DFT results

At the r²SCAN+rVV10 level, MoO2Cl2 adsorbed on a full inhibitor layer of benzotriazole (bound by benzotriazole → C6H5N3*; 2.0 per nm²) on bare Mo(110) (1.54 nm² cell) shows a shortest adsorbate–surface O–Mo distance (O of the adsorbate, Mo of the surface) of 2.09 Å, a shortest distance from the molecule's Mo to an inhibitor's N of 2.09 Å, a vertical position of the precursor's Mo atom relative to the topmost non-hydrogen atom of the unperturbed layer, positive above of 0.7 Å and a net charge of the adsorbed molecule by Bader charge analysis of -1.02 e.